{"formula": "Ga3Sc2AlP5N", "sg": "P31m, #157", "xc": "MACE-MPA-0 (machine-learned potential)", "bulk modulus [GPa]": 67}
{"formula": "alpha-tungsten diphosphide", "case": "(100) face, 7.4 Å thin film", "xc": "RPBE", "density of states within about 0.2 eV of the Fermi level [states/eV per atom]": 0.506}
{"formula": "ordered Sb2Se1.5Te1.5", "sg": "Cm, #8", "case": "2D form, thickness 1 layer", "xc": "PET-OMAD-S (machine-learned potential)", "remark": "doubtful: it includes the strain energy of another functional's geometry", "energy of formation [eV/atom]": -0.1}
{"formula": "Li2Au5", "sg": "C2/m, #12", "case": "(100) face, 4.7 Å thin film", "xc": "DFT-PBE", "remark": "doubtful: it includes the strain energy of another functional's geometry", "surface energy [J/m2]": 0.7}
{"formula": "V2ZnAl", "sg": "P4/mmm, #123", "case": "(110) face, 9.1 Å thin film", "xc": "PW91", "density of states within about 0.2 eV of the Fermi level [states/eV per atom]": 0.807}
{"formula": "HfZr4C2N3", "sg": "Cm, #8", "case": "neutral missing N atom (site 3 of 3), 30-site supercell", "xc": "DFT-PBE", "density of states within about 0.4 eV of the Fermi level [states/eV per atom]": 0.259}
{"formula": "ZrB2", "sg": "Cmmm", "xc": "DFT-PBE", "lattice constant a [Å]": 3.167, "lattice constant b [Å]": 5.488, "density [g/cm³]": 6.099, "mean distance to the nearest neighbour [Å]": 2.067, "mean distance from Zr to its 12 nearest neighbours [Å]": 2.544, "expt.": "ZrB2 (P6/mmm): density 6.118 g/cm³"}
{"formula": "PdNiAl3", "sg": "P3m1, #156", "xc": "PET-OMat-S (machine-learned potential)", "remark": "without LO-TO splitting", "top optical phonon [cm-1]": 358}
{"formula": "ordered Ge1.5Si1.5N4", "sg": "R3, #146", "xc": "LAK", "computed widest gap near the Fermi level [eV]": 4.004, "computed gap between filled and empty levels [eV]": 4.004}
{"formula": "Na4IrO4", "sg": "I4/m, #87", "case": "(001) face, 4.7 Å thin film", "xc": "DFT-PBEsol", "surface energy [J/m2]": 0.5}
{"formula": "monoclinic ZrO2", "sg": "P21/c", "case": "(010) surface, 10.4 Å film", "xc": "DFT (LDA)", "electron affinity [eV]": 1.8, "expt.": "ZrO2 (phase not stated): electron affinity 2.4 eV"}
{"formula": "IGZO", "sg": "R3m, #160", "case": "(11-20) face, 8.4 Å thin film", "xc": "HSE06+D3(BJ)-ATM", "computed smallest direct gap [eV]": 3.004, "expt.": "bulk InGaZnO4 (R-3m): band gap 3.5 eV (single crystal)"}